{"compound": "α-quartz SiO2", "space_group": "P3221", "system": "(N_O–N_O) defect complex, charge -1, spin 1/2, about C1 symmetry, nucleus: O with 2 Si at 1.60 to 1.63 Å, 2.68 Å from the atom with the most spin", "method": "HSE06", "remark": "HSE06, which gave the structure, may spread the hole too far", "isotropic ¹⁷O HFCC [MHz]": -11.8, "¹⁷O anisotropic HFCC A_aniso (A∥ = A_iso + 2A_aniso) [MHz]": -3.75, "¹⁷O nuclear quadrupole coupling e²Qq/h [MHz]": -5.27, "electric field gradient asymmetry parameter": 0.19, "atomic spin population (Voronoi partitioning) [electrons]": 0.021, "local s-channel spin population (PAW-sphere projection) [electrons]": 0.001}
{"compound": "wurtzite ZnO", "system": "Cu_Zn, charge +1, spin 1, about C1 symmetry, nucleus: O with 1 Cu at 1.91 Å and 3 Zn at 1.99 to 2.02 Å, 1.91 Å from the atom with the most spin", "method": "r²SCAN on HSE06 geometries", "remark": "in a test radical the isotropic part was over 25% off the all-electron value", "isotropic ¹⁷O HFCC [MHz]": -10.2, "¹⁷O anisotropic HFCC A_aniso (A∥ = A_iso + 2A_aniso) [MHz]": 5.16}
{"compound": "monoclinic HfO2", "system": "Fe_i, charge 0, spin 1, about C1 symmetry, nucleus: O with 1 Fe at 2.02 Å and 3 Hf at 2.11 to 2.17 Å, 2.02 Å from the atom with the most spin", "method": "HSE06", "isotropic ¹⁷O HFCC [MHz]": -11.1, "¹⁷O anisotropic HFCC A_aniso (A∥ = A_iso + 2A_aniso) [MHz]": -3.27, "¹⁷O nuclear quadrupole coupling e²Qq/h [MHz]": -1.61, "electric field gradient asymmetry parameter": 0.74, "atomic spin population (Voronoi partitioning) [electrons]": 0.023, "local s-channel spin population (PAW-sphere projection) [electrons]": 0.003}
{"compound": "alpha-Al2O3", "system": "Y_Al, charge +1, spin 1/2, about C1 symmetry, nucleus: O with 3 Al at 1.88 to 1.99 Å, with the most spin", "method": "DD-PBE0 on HSE06 geometries", "isotropic ¹⁷O HFCC [MHz]": -50.1, "¹⁷O anisotropic HFCC A_aniso (A∥ = A_iso + 2A_aniso) [MHz]": -112, "¹⁷O nuclear quadrupole coupling e²Qq/h [MHz]": -12.2, "atomic spin population (Voronoi partitioning) [electrons]": 0.699}
{"compound": "bixbyite In2O3", "system": "Mn_In, charge +1, spin 3/2, on the In site with 6 O at a mean 2.18 Å, about S6 symmetry, nucleus: O with 4 In at 2.12 to 2.24 Å, 4.06 Å from the atom with the most spin, mean of 6 alike", "method": "r²SCAN on HSE06 geometries", "remark": "in a test radical the isotropic part was over 25% off the all-electron value", "isotropic ¹⁷O HFCC [MHz]": -1.27, "¹⁷O anisotropic HFCC A_aniso (A∥ = A_iso + 2A_aniso) [MHz]": -0.31}
{"compound": "ZrHfO4", "space_group": "Pc", "system": "Sb_Hf, polar orthorhombic phase, Hf and Zr in alternate (001) planes, charge -2, spin 1/2, about C1 symmetry, nucleus: O with 2 Zr at 2.04 to 2.18 Å and 1 Sb at 2.09 Å, 4.76 Å from the atom with the most spin", "method": "r²SCAN on HSE06 geometries", "remark": "this charge is never the stable one; a lower, rearranged state exists; in a test radical the isotropic part was over 25% off the all-electron value", "isotropic ¹⁷O HFCC [MHz]": -14.8, "¹⁷O anisotropic HFCC A_aniso (A∥ = A_iso + 2A_aniso) [MHz]": -1.44}
{"compound": "argutite (GeO2)", "system": "Cu_Ge, charge -1, spin 1, about D2h symmetry, nucleus: O with 2 Ge at 1.84 to 1.86 Å and 1 Cu at 1.94 Å, 1.94 Å from the atom with the most spin, mean of 4 alike", "method": "DD-PBE0 on HSE06 geometries", "isotropic ¹⁷O HFCC [MHz]": -33.5, "¹⁷O anisotropic HFCC A_aniso (A∥ = A_iso + 2A_aniso) [MHz]": -12.4, "¹⁷O nuclear quadrupole coupling e²Qq/h [MHz]": 8.31, "atomic spin population (Voronoi partitioning) [electrons]": 0.135}
{"compound": "m-ZrO2", "system": "Al_Zr, charge 0, spin 1/2, about C1 symmetry, nucleus: O with 3 Zr at 2.05 to 2.20 Å, 2.77 Å from the atom with the most spin", "method": "HSE06", "remark": "a lower, rearranged state exists", "isotropic ¹⁷O HFCC [MHz]": -8.26, "¹⁷O anisotropic HFCC A_aniso (A∥ = A_iso + 2A_aniso) [MHz]": -6.63, "atomic spin population (Voronoi partitioning) [electrons]": 0.036, "local s-channel spin population (PAW-sphere projection) [electrons]": 0.001, "integrated p spin density inside the atomic PAW sphere [electrons]": 0.034}
{"compound": "ZnGaInO4", "space_group": "P2/m", "system": "(Mg_Zn–F_i) defect complex, Ga and Zn ordered in rows, charge 0, spin 1/2, about C1 symmetry, nucleus: O with 1 Ga at 1.81 Å, 1 Zn at 2.08 Å and 1 Mg at 2.18 Å, with the most spin", "method": "PBEsol on HSE06 geometries", "remark": "a lower, rearranged state exists", "isotropic ¹⁷O HFCC [MHz]": -28.7, "¹⁷O anisotropic HFCC A_aniso (A∥ = A_iso + 2A_aniso) [MHz]": -79.7, "¹⁷O nuclear quadrupole coupling e²Qq/h [MHz]": -6.93, "atomic spin population (Voronoi partitioning) [electrons]": 0.509}
{"compound": "β-Ga2O3", "system": "N_i, charge +1, spin 1, about Cs symmetry, nucleus: O with 3 Ga at 1.84 to 1.92 Å, 2.69 Å from the atom with the most spin, mean of 2 alike", "method": "DD-PBE0 on HSE06 geometries", "isotropic ¹⁷O HFCC [MHz]": -9.54, "¹⁷O anisotropic HFCC A_aniso (A∥ = A_iso + 2A_aniso) [MHz]": -2.29, "¹⁷O nuclear quadrupole coupling e²Qq/h [MHz]": 6.83, "atomic spin population (Voronoi partitioning) [electrons]": 0.028}
{"compound": "hafnon (HfSiO4)", "system": "(V_O–V_Si) defect complex, charge -3, spin 1/2, about Cs symmetry, nucleus: O with 1 Si at 1.62 Å and 2 Hf at 2.14 to 2.24 Å, 2.14 Å from the atom with the most spin", "method": "DD-PBE0 on HSE06 geometries", "isotropic ¹⁷O HFCC [MHz]": -37.1, "¹⁷O anisotropic HFCC A_aniso (A∥ = A_iso + 2A_aniso) [MHz]": -1.60, "atomic spin population (Voronoi partitioning) [electrons]": 0.018}